Task: estimate the GGA-PBE result for tetragonal potassium aluminum tetrafluoride (No. 127).
Answer: net moment 0.00 μB/atom

Q: What does r2SCAN+U give for trigonal Fe2Ni6O9 (No. 162)?
A: The net moment is 0.00 μB/atom.

Task: estimate the GGA-PBE result for orthorhombic Co2Si3Ta2V (No. 63).
Answer: net moment 0.00 μB/atom

Task: estimate the r²SCAN result for hexagonal H5KMn2 (No. 189).
Answer: net moment 0.00 μB/atom

Q: What does r²SCAN give for orthorhombic barium yttrium oxide (No. 62)?
A: The net moment is 0.00 μB/atom.

Q: What does r2SCAN+rVV10 give for tetragonal Co2NbPt (No. 119)?
A: The net moment is 0.56 μB/atom.

Task: estimate the r²SCAN result for orthorhombic Mn2O4Pd (No. 74).
Answer: net moment 0.87 μB/atom

Q: What does r2SCAN+U give for monoclinic F2Mn2O (No. 9)?
A: The net moment is 0.00 μB/atom.

Q: What does r²SCAN give for cubic CLuRh3 (No. 221)?
A: The net moment is 0.00 μB/atom.

Task: estimate the r²SCAN result for cubic AlRe2W (No. 225).
Answer: net moment 0.00 μB/atom

Q: What does r²SCAN give for tetragonal GeN4TiZn2 (No. 82)?
A: The net moment is 0.00 μB/atom.

Q: What does r2SCAN+U give for CaMn2F10 (C2) (remark: the magnetic order is undecided)?
A: The net moment is 0.00 μB/atom.

Task: estimate the HSE result for cubic lithium zinc phosphide (No. 216).
Answer: net moment 0.00 μB/atom

Q: What does r²SCAN give for tetragonal AcMnSi (No. 129)?
A: The net moment is 0.00 μB/atom.

Task: estimate the r2SCAN+U result for tetragonal BaFeO6Si2 (No. 83).
Answer: net moment 0.00 μB/atom

Task: estimate the r²SCAN result for hexagonal InPaPd2 (No. 194) (remark: the magnetic order is undecided).
Answer: net moment 0.13 μB/atom